DFT results

| Formula | System | Method | Remark | Result |
|---|---|---|---|---|
| the aqueous cleavage of the Si-O bond of Si(OH)F2-OSiH3 (a cluster model of SiO2) by H2O2 (keeping its O-O bond) | 3 further explicit waters, etchant at 1 mol/L, associative path | ωB97M-V/SMD//B3LYP-D4 | this method missed its lab check | E_el(reactant complex) − E_el(separated reactants) -37.2 kJ/mol; electronic energy of TS1 (Si–O bond formation and H transfer) relative to the separated reactants -13.7 kJ/mol; E_el(INT1, adduct) − E_el(separated reactants) -20.7 kJ/mol; second-step (H transfer) transition-state electronic energy relative to the reactants at infinite separation 4.4 kJ/mol; E_elec rel. to isolated reactants (2nd intermediate, adduct) -0.1 kJ/mol; electronic energy of the third saddle point (Si-O breaking) relative to the separated-reactant limit 5.5 kJ/mol |
| hydrolytic Si–N scission mediated by aqueous HF in a Si(OH)3-N(SiH3)2 cluster representing silicon nitride | 3 further explicit waters, etchant at 1 mol/L, associative path | ωB97M-V/SMD//B3LYP-D4 | this method missed its lab check | E_el(reactant complex) − E_el(separated reactants) -41.8 kJ/mol; TS1 electronic energy relative to the free reactants (Si-O bond forms) 4.6 kJ/mol; electronic energy of the adduct intermediate relative to the separated reactants -22.3 kJ/mol; ΔE(TS2, Si–N cleavage + H transfer) vs. separated reactants -15.3 kJ/mol; electronic energy of the product complex relative to the isolated reactants -62.3 kJ/mol |
| aqueous Si-N scission of Si(OH)3-NHSiH3 (SiN cluster model) by 2 HF | 3 further explicit waters, etchant at 1 mol/L, its parts already together, associative path | ωB97M-V/SMD//B3LYP-D4 | this method missed its lab check | E_el(reactant complex) − E_el(separated reactants) -41.2 kJ/mol; electronic energy of TS1 (Si–F bond formation and H transfer) relative to the separated reactants -37.6 kJ/mol; electronic energy of the adduct intermediate relative to the separated reactants -91.0 kJ/mol; ΔE_elec of the Si–N bond-breaking transition state TS2 vs. separated reactants -72.2 kJ/mol; electronic energy of the product complex relative to the isolated reactants -139.1 kJ/mol |
| rupture of the Si–N linkage of Si(NH2)2F–NH2 (a molecular model of silicon nitride) by HF and H3O⁺ acting together in water | 3 further explicit waters, etchant at 1 mol/L, its parts already together, associative path | ωB97M-V/SMD//B3LYP-D4 | this method missed its lab check | E_el(reactant complex) − E_el(separated reactants) -87.9 kJ/mol; ΔE_el(separated reactants → TS1, Si–F formation + 3 H transfers) -72.3 kJ/mol; E_el(INT1, adduct) − E_el(separated reactants) -197.1 kJ/mol; E_elec rel. to isolated reactants (2nd intermediate, adduct) -196.8 kJ/mol; relative electronic energy of TS2 (Si–O bond forming, separated reactants = 0) -170.0 kJ/mol; electronic energy change from the isolated reactants to intermediate 3 (adduct) -203.0 kJ/mol |
| the aqueous cleavage of the Si-Ge bond of SiH2F-GeH3 (a cluster model of SiGe) by OH⁻ | 3 further explicit waters, etchant at 1 mol/L, associative path | ωB97M-V/SMD//B3LYP-D4 | this method missed its lab check | E_el(reactant complex) − E_el(separated reactants) -19.1 kJ/mol; E_el(INT1, adduct) − E_el(separated reactants) -94.0 kJ/mol; ΔE_elec of the Si–Ge bond-breaking transition state TS2 vs. separated reactants -88.8 kJ/mol; ΔE_el(separated reactants → IM2, bond broken and new group on the central atom) -96.4 kJ/mol; E_elec(TS3, H transfer) − ΣE_elec(isolated reactants) -75.2 kJ/mol; electronic energy of the product complex relative to the isolated reactants -164.4 kJ/mol |
| the aqueous cleavage of the Si-N bond of Si(NH2)3-N(SiH3)2 (a cluster model of silicon nitride) by HF with H3O⁺ | 3 further explicit waters, etchant at 1 mol/L, its parts already together, associative path | ωB97M-V/SMD//B3LYP-D4 | this method missed its lab check | E_el(reactant complex) − E_el(separated reactants) -95.8 kJ/mol; TS1 electronic energy relative to the free reactants (Si-O bond forms) -87.7 kJ/mol; E_el(INT1, adduct) − E_el(separated reactants) -121.2 kJ/mol; TS2 electronic energy (2 × H transfer, vs. free reactants) -116.4 kJ/mol; E_elec rel. to isolated reactants (2nd intermediate, adduct) -169.2 kJ/mol; E_elec(TS3, H transfer) − ΣE_elec(isolated reactants) -166.1 kJ/mol |
| Si–O bond cleavage in Si(OSiH3)2(OH)-OSiH3 (a cluster model of SiO2) by H2SO4 in aqueous solution | 3 further explicit waters, etchant at 1 mol/L, its parts already together, associative path | ωB97M-V/SMD//B3LYP-D4 | this method missed its lab check | E_el(reactant complex) − E_el(separated reactants) -45.4 kJ/mol; electronic energy of TS1 (Si–O bond formation and H transfer) relative to the separated reactants -1.8 kJ/mol; electronic energy of the adduct intermediate relative to the separated reactants -13.0 kJ/mol; ΔE_elec of the Si–O bond-breaking transition state TS2 vs. separated reactants -8.1 kJ/mol; electronic energy of the product complex relative to the isolated reactants -33.7 kJ/mol |
| the aqueous cleavage of the Si-O bond of Si(CH3)2(OH)-OSiH3 (a cluster model of a low-k organosilicate) by acid hydrolysis with H3O⁺ | 3 further explicit waters, etchant at 1 mol/L, associative path | ωB97M-V/SMD//B3LYP-D4 | this method missed its lab check; probably too high, as the hydronium must stay beside the bond | E_el(reactant complex) − E_el(separated reactants) -38.3 kJ/mol; electronic energy of TS1 (Si–O bond formation and H transfer) relative to the separated reactants 30.2 kJ/mol; electronic energy of the adduct intermediate relative to the separated reactants 22.8 kJ/mol; ΔE(TS2, Si–O cleavage + H transfer) vs. separated reactants 23.3 kJ/mol; electronic energy of the product complex relative to the isolated reactants -19.3 kJ/mol |
| the aqueous cleavage of the Ge-H bond of Ge(SiH3)F2-H (a cluster model of SiGe) by water | 3 further explicit waters, in pure water, associative path | ωB97M-V/SMD//B3LYP-D4 | this method missed its lab check | E_el(reactant complex) − E_el(separated reactants) -29.3 kJ/mol; electronic energy of TS1 (Ge–O bond formation and H transfer) relative to the separated reactants 12.3 kJ/mol; electronic energy of the adduct intermediate relative to the separated reactants -17.8 kJ/mol; electronic energy at the second saddle point (breaking Ge···H bond, transfer of H) with the separated reactants taken as zero 81.1 kJ/mol; electronic energy of the product complex relative to the isolated reactants -30.1 kJ/mol |
| aqueous cleavage of the Si-F bond of Si(OSiH3)(OH)2-F (a cluster model of fluorinated SiO2) by water | 3 further explicit waters, in pure water, associative path | ωB97M-V/SMD//B3LYP-D4 | this method missed its lab check | E_el(reactant complex) − E_el(separated reactants) -43.8 kJ/mol; TS1 electronic energy relative to the free reactants (Si-O bond forms) -16.4 kJ/mol; E_el(INT1, adduct) − E_el(separated reactants) -27.7 kJ/mol; second-step (H transfer) transition-state electronic energy relative to the reactants at infinite separation -10.1 kJ/mol; E_elec rel. to isolated reactants (2nd intermediate, adduct) -14.6 kJ/mol; electronic energy of the third saddle point (Si-F breaking) relative to the separated-reactant limit 18.1 kJ/mol |
| aqueous oxidation of the Si-H bond of Si(AsH2)(SiH3)(OH)-H (a cluster model of silicon with arsenic) by peracetic acid | 3 further explicit waters, etchant at 1 mol/L, one-step oxidation | ωB97M-V/SMD//B3LYP-D4 | this method missed its lab check | E_el(reactant complex) − E_el(separated reactants) -42.0 kJ/mol; electronic energy of the transition state relative to the separated reactants (Si-O forms, H-O forms, Si-H breaks, O-O breaks and H transfer) 58.5 kJ/mol; electronic energy of the product complex relative to the isolated reactants -494.2 kJ/mol |
| Si–O bond cleavage in Si(OH)3-OSiH3 (a cluster model of SiO2) by HF in aqueous solution | 4 further explicit waters, etchant at 1 mol/L, associative path | ωB97M-V/SMD//B3LYP-D4 | this method missed its lab check | E_el(reactant complex) − E_el(separated reactants) -51.1 kJ/mol; TS1 electronic energy relative to the free reactants (Si-F bond forms) -19.9 kJ/mol; E_el(INT1, adduct) − E_el(separated reactants) -41.2 kJ/mol; second-step (H transfer) transition-state electronic energy relative to the reactants at infinite separation -28.1 kJ/mol; E_elec rel. to isolated reactants (2nd intermediate, adduct) -32.1 kJ/mol; electronic energy of the third saddle point (Si-O breaking) relative to the separated-reactant limit -34.2 kJ/mol |
| hydrolytic Si–N scission by the acid H3O⁺(aq) in a Si(NHSiH3)(NH2)2-NHSiH3 cluster representing silicon nitride | 3 further explicit waters, etchant at 1 mol/L, associative path | ωB97M-V/SMD//B3LYP-D4 | this method missed its lab check | E_el(reactant complex) − E_el(separated reactants) -86.0 kJ/mol; TS1 electronic energy relative to the free reactants (Si-O bond forms) -78.7 kJ/mol; E_el(INT1, adduct) − E_el(separated reactants) -89.3 kJ/mol; TS2 electronic energy (3 × H transfer, vs. free reactants) -71.7 kJ/mol; E_elec rel. to isolated reactants (2nd intermediate, adduct) -144.8 kJ/mol; electronic energy change from the separate reactants to transition state 3 (3 hydrogen transfers) -77.8 kJ/mol |
| silicon–carbon bond scission by the HF2⁻ ion in water for SiC or SiCO modeled as the cluster Si(OH)3-CH2SiH3 | 6 further explicit waters, etchant at 1 mol/L, associative path | ωB97M-V/SMD//B3LYP-D4 | this method missed its lab check | E_el(reactant complex) − E_el(separated reactants) -45.2 kJ/mol; TS1 electronic energy relative to the free reactants (Si-F bond forms) 3.5 kJ/mol; electronic energy of the adduct intermediate relative to the separated reactants -22.3 kJ/mol; ΔE_el(TS2, Si–C cleavage + 3 H transfers) vs. separated reactants 99.2 kJ/mol; electronic energy of the product complex relative to the isolated reactants -135.4 kJ/mol |
| NH3-aided reaction of liquid water with Si(SiH3)3-F (a cluster model of silicon after a halogen etch) that breaks the Si-F bond | 3 further explicit waters, etchant at 1 mol/L, associative path | ωB97M-V/SMD//B3LYP-D4 | this method missed its lab check | E_el(reactant complex) − E_el(separated reactants) -43.3 kJ/mol; electronic energy of TS1 (Si–O bond formation and H transfer) relative to the separated reactants -30.9 kJ/mol; electronic energy of the adduct intermediate relative to the separated reactants -51.0 kJ/mol; ΔE_elec of the Si–F bond-breaking transition state TS2 vs. separated reactants -38.3 kJ/mol; electronic energy of the product complex relative to the isolated reactants -63.8 kJ/mol |
| the aqueous cleavage of the Si-O bond of Si(OH)3-OSO2OH (a cluster model of SiO2 in sulfuric acid) by water (helped by H3PO4) | 3 further explicit waters, etchant at 1 mol/L, associative path | ωB97M-V/SMD//B3LYP-D4 | this method missed its lab check | E_el(reactant complex) − E_el(separated reactants) -101.1 kJ/mol; TS1 electronic energy relative to the free reactants (Si-O bond forms) -68.2 kJ/mol; electronic energy of the adduct intermediate relative to the separated reactants -89.0 kJ/mol; ΔE(TS2, Si–O cleavage + H transfer) vs. separated reactants -65.9 kJ/mol; electronic energy of the product complex relative to the isolated reactants -104.4 kJ/mol |
| Ge-H cleavage by OH⁻(aq) in GeH3-H | 3 further explicit waters, etchant at 1 mol/L, associative path | ωB97M-V/SMD//B3LYP-D4 | this method missed its lab check | E_el(reactant complex) − E_el(separated reactants) -14.2 kJ/mol; TS1 electronic energy relative to the free reactants (Ge-O bond forms) 53.8 kJ/mol; E_el(INT1, adduct) − E_el(separated reactants) 53.5 kJ/mol; ΔE_el(separated reactants → IM2, bond broken and new group on the central atom) 62.0 kJ/mol; E_elec(TS3, H transfer) − ΣE_elec(isolated reactants) 75.1 kJ/mol; electronic energy of the product complex relative to the isolated reactants -5.7 kJ/mol |
| hydrolytic Si–N scission by the acid H3O⁺(aq) in a SiF3-NHSiH3 cluster representing silicon nitride | 3 further explicit waters, etchant at 1 mol/L, associative path | ωB97M-V/SMD//B3LYP-D4 | this method missed its lab check; probably too high, as the hydronium must stay beside the bond | E_el(reactant complex) − E_el(separated reactants) -21.4 kJ/mol; TS1 electronic energy relative to the free reactants (Si-O bond forms) -19.5 kJ/mol; E_el(INT1, adduct) − E_el(separated reactants) -28.6 kJ/mol; TS2 electronic energy (2 × H transfer, vs. free reactants) -12.0 kJ/mol; electronic energy of the product complex relative to the isolated reactants -98.1 kJ/mol |
| aqueous cleavage of the B-O bond of B(OH)2-OSi(OH)3 (a cluster model of borosilicate glass) by HO2⁻ (keeping its O-O bond) | 3 further explicit waters, etchant at 1 mol/L, associative path | ωB97M-V/SMD//B3LYP-D4 | this method missed its lab check | E_el(reactant complex) − E_el(separated reactants) -81.3 kJ/mol; TS1 electronic energy relative to the free reactants (B-O bond forms) -62.4 kJ/mol; electronic energy of the adduct intermediate relative to the separated reactants -114.6 kJ/mol; ΔE_elec of the B–O bond-breaking transition state TS2 vs. separated reactants -56.8 kJ/mol; electronic energy of the product complex relative to the isolated reactants -71.4 kJ/mol |
| aqueous-phase B–F hydrolysis of [B(OH)2F–F]⁻ with H3O⁺ acting as the acid | 3 further explicit waters, etchant at 1 mol/L, dissociative path | ωB97M-V/SMD//B3LYP-D4 | this method missed its lab check | E_el(reactant complex) − E_el(separated reactants) -65.9 kJ/mol; electronic energy of the first transition state relative to the separated reactants (B-F breaks and H transfer) -16.1 kJ/mol; electronic energy of the intermediate relative to the separated reactants (with the bond broken and nothing in its place) -34.8 kJ/mol; relative electronic energy of TS2 (B–O bond forming, separated reactants = 0) -18.0 kJ/mol; electronic energy of the product complex relative to the isolated reactants -39.1 kJ/mol |
| Ge–H bond rupture by F⁻(aq) in the Ge model cluster Ge(GeH3)2F–H | 3 further explicit waters, etchant at 1 mol/L, associative path | ωB97M-V/SMD//B3LYP-D4 | this method missed its lab check | E_el(reactant complex) − E_el(separated reactants) -33.4 kJ/mol; electronic energy of the adduct intermediate relative to the separated reactants -49.0 kJ/mol; electronic energy at the second saddle point (breaking Ge···H bond, transfer of H) with the separated reactants taken as zero 100.3 kJ/mol |
| aqueous oxidation of the Si-Si bond of Si(SiH3)(CH3)(OH)-SiH3 (a cluster model of silicon with carbon) by peracetic acid | 3 further explicit waters, etchant at 1 mol/L, multistep oxidation | ωB97M-V/SMD//B3LYP-D4 | this method missed its lab check | E_el(reactant complex) − E_el(separated reactants) -33.1 kJ/mol; TS1 electronic energy relative to the free reactants (Si-O bond forms) 39.7 kJ/mol; electronic energy of the adduct intermediate relative to the separated reactants -5.2 kJ/mol; electronic energy of the second transition state relative to the separated reactants (Si-O forms, Si-Si breaks, O-O breaks and H transfer) 33.2 kJ/mol; electronic energy of the product complex relative to the isolated reactants -590.4 kJ/mol |
| aqueous cleavage of the Si-O bond of Si(OSi(OH)3)2(OH)-OSi(OH)3 (a cluster model of SiO2) by HF with H3O⁺ | 3 further explicit waters, etchant at 1 mol/L, its parts already together, associative path | ωB97M-V/SMD//B3LYP-D4 | this method missed its lab check | E_el(reactant complex) − E_el(separated reactants) -57.1 kJ/mol; electronic energy of TS1 (Si–F bond formation and H transfer) relative to the separated reactants -21.7 kJ/mol; electronic energy of the adduct intermediate relative to the separated reactants -36.1 kJ/mol; ΔE(TS2, Si–O cleavage + H transfer) vs. separated reactants -27.0 kJ/mol; electronic energy of the product complex relative to the isolated reactants -64.9 kJ/mol |
| hydrolysis of the Ge–H bond in the germanium cluster model GeH(GeH3)2–H in aqueous solution | 1 further explicit water, in pure water, direct path with no adduct | ωB97M-V/SMD//B3LYP-D4 | this method missed its lab check | E_el(reactant complex) − E_el(separated reactants) -18.1 kJ/mol; electronic energy of the transition state relative to the separated reactants (Ge-O forms, Ge-H breaks and H transfer) 177.4 kJ/mol; electronic energy of the product complex relative to the isolated reactants 5.7 kJ/mol |